First-principles data

Calculations on tetragonal perovskite BTO (+1.2% [110] uniaxial strain) with DFT (PBEsol) (remark: doubtful) yield a minimum first-shell distance around Ti of 1.856 Å and a largest Ti–ligand distance in the first coordination shell of 2.154 Å.
Calculations on VTiNbS6 (space group Cm) with rev-vdW-DF2 yield a minimum first-shell distance around Ti of 2.410 Å and a largest Ti–ligand distance in the first coordination shell of 2.484 Å.